DFT results

- amorphous InGaZnO4 of low density (4.75 g/cm³), O atom (bonded to 2 Ga and 1 Zn; 2.82 Å from the defect) (the lower in shift of 2 such) at an O vacancy (charge 0; the missing O was bonded to 1 In, 1 Ga and 1 Zn; nearest metals Ga at 1.5 Å, In at 1.9 Å, Zn at 2.2 Å, Ga at 3.3 Å and Ga at 3.4 Å): r2SCAN (remark: not checked against measurements; a learned potential made the glass; with the core hole its sign may differ) initial-state O 1s binding-energy shift (relative to its element's mean in the defect-free film) -0.39 eV, initial-state O 1s binding-energy shift (relative to the same atom without the defect) -0.11 eV